Computed values

Q: What does RPA@PBEsol//r2SCAN+rVV10 give for RuO4 adsorbed on α-cristobalite SiO2(101) with 2.4 OSiMe3 and 2.4 OH per nm² (coverage 0.61 per nm², intact) (remark: not checked against measurements; one of several forms of this termination; at best metastable, as a reacted form is lower in r2SCAN+rVV10)?
A: The adsorption energy E$_{ads}$ (negative = exothermic) is -0.37 eV.

Task: estimate the CCSD(T)-corrected RPA+rSE//r2SCAN+rVV10 result for H$_{2}$S on a clean silicon (100) surface, p(2×2) reconstruction with asymmetric (buckled) dimers (molecular adsorption, coverage 0.85 nm⁻²) (remark: this method missed its lab check; at best metastable, as a reacted form is lower in r2SCAN+rVV10).
Answer: adsorption energy E$_{ads}$ (negative = exothermic) -0.90 eV

Task: estimate the HSE06-D3//r2SCAN+rVV10 result for RuO$_{4}$ on amorphous Al$_{2}$O$_{3}$ with 7.2 OH/nm² (molecular adsorption, coverage 0.90 nm⁻²) (remark: not checked against measurements; one small patch, and a learned potential made the glass; the surface is metastable, as it has a lower form).
Answer: adsorption energy E$_{ads}$ (negative = exothermic) -0.86 eV

Q: What does vdW-DF2 give for NEt3 adsorbed on Ru(0001), with a quarter layer of O in hcp hollows (2×2) (coverage 0.99 per nm², intact) (remark: not checked against measurements)?
A: The adsorption energy E$_{ads}$ (negative = exothermic) is -0.82 eV.